Computed values

| crystal | space group | system | method | theoretical band gap Eg [eV] |
|---|---|---|---|---|
| Ge2ZnO3 | C2/m | - | WC | 1.83 |
| hexagonal La2Lu2Ge3 | P-6m2 | at 1.5 GPa | PBE | 0.00 |